MACE-MPA-0 (machine-learned potential) gives HfTiIr4Zn2 [I-4m2] a volume of 14.9 Å³/atom.

GGA-PBEsol predicts that Nb-site Cr in tetragonal Mo3 Nb2 Ti1 [P4/mmm] (1 out of 8) has a substitution energy of 0.56 eV.

r²SCAN predicts that Ir-site Ni in tetragonal Co6 Ir1 Ta1 [P4/mmm] (1 out of 4) has a density of states within about 0.4 eV of the Fermi level of 0.825 states/eV per atom, a spin polarisation near the Fermi level of -57.09 %, a net spin moment of the cell of 35.27 μB and a largest spin moment on one atom of 1.835 μB.

HISS predicts that the (100) surface of Mg2Zn3S4Se [Imm2] (7.8 Å film) has a theoretical band gap of 3.97 eV.

r²SCAN gives a neutral Hg vacancy (site 2 of 3) in monoclinic Hg3 Se1 Te5 Zn3 [Pm] (24-site supercell, all Δμ = 0 relative to the elemental phases) a formation energy of 1.65 eV.

r²SCAN gives CsLiMoO4 [P63] a volume of 19.3 Å³/atom.

HSE06 predicts that AgCrTe2 [R-3m] has a largest spin moment on one atom of 3.376 μB.

PET-OMat-S (machine-learned potential) predicts that Ni-site Pd (next to 4 Co and 4 Ni) in orthorhombic Co5 Ni5 Y2 [Pmmm] (1 out of 10) has a substitution energy of -0.26 eV.

r²SCAN gives Ti5VGa6 [Immm] a lattice constant a of 3.914 Å, a lattice constant b of 7.904 Å, a lattice constant c of 11.73 Å, a density of 6.482 g/cm³, a mean distance to the nearest neighbour of 2.749 Å and a shortest distance between two atoms of 2.725 Å.

LDA predicts that orthorhombic B2 V1 W1 [Amm2] has a density of states within about 0.4 eV of the Fermi level of 0.428 states/eV per atom.

GGA-PBEsol gives Si-site Ge (3-fold site) in monoclinic Ca2 Ru1 Si2 [C2/m] (1 out of 12) a density of states within about 0.4 eV of the Fermi level of 0.536 states/eV per atom.

GGA-PBEsol predicts that monoclinic Ge5 Sn1 V3 [C2] has a density of states within about 0.4 eV of the Fermi level of 0.554 states/eV per atom, a shear modulus (Hill average) of 95.99 GPa, a Young's modulus (Hill average) of 234.3 GPa, a highest zone-centre vibration of the computed cell of 278.6 cm⁻¹, an energy of mixing from VGe2 and VSn2 in the P6222 structure of 37.77 meV/atom and a Poisson's ratio (Hill average) of 0.221.

HSE06 gives a 2D form of As1 S2 a theoretical widest gap near the Fermi level of 2.635 eV and a theoretical gap between filled and empty levels of 2.635 eV.

r²SCAN gives the hexagonal Ag1 Au1 Na2 Te2(11-20) surface [P-6m2] (4.7 Å thick film) a theoretical band gap of 1.55 eV.

PET-OMAD-S (machine-learned potential) gives tetragonal Al1 Ba1 Mg1 Pt2 [I-4m2] a bulk modulus of 81 GPa.

r2SCAN+rVV10 gives the rhombohedral Co3 V1(0001) surface [R-3m] (8.0 Å thick film) (remark: doubtful: it includes the strain energy of another functional's geometry) a surface energy of 2.40 J/m2.

HSE06 predicts that the tetragonal Ag1 Cu2 Mg1(100) surface [I4/mmm] (9.6 Å thick film) (remark: doubtful: it includes the strain energy of another functional's geometry) has a surface energy of 1.09 J/m2.

r²SCAN predicts that O-site Cl (site 2 of 2) in rhombohedral Mg2 Mo1 O6 W1 [R3] (1 out of 24) has a density of states within about 0.4 eV of the Fermi level of 0.172 states/eV per atom, a spin polarisation near the Fermi level of -88.37 %, a net spin moment of the cell of 7 μB and a largest spin moment on one atom of 1.783 μB.

GGA-PBEsol predicts that monoclinic LaTaO4 [P21/c] has a theoretical band gap of 3.41 eV.

r²SCAN predicts that La8P4S3 [C2/m] has an elastic Debye temperature of 304.1 K.

r²SCAN predicts that rhombohedral Bi1 O6 Sb1 Y2 [R3] has a formation energy of -2.61 eV/atom.

HSE06 predicts that monoclinic ordered Si₂.₅Sn₁.₅C [Cm] has a density of states within about 0.4 eV of the Fermi level of 0.182 states/eV per atom.

HSE06 predicts that MgCd3Se2Te2 [Cmm2] has a theoretical widest gap near the Fermi level of 1.714 eV and a theoretical gap between filled and empty levels of 1.714 eV.

rVV10 predicts that a 2D form of monoclinic Mo2 S1 Se2 Te1 [Cm] (2L) has a cleavage energy of 0.48 J/m2.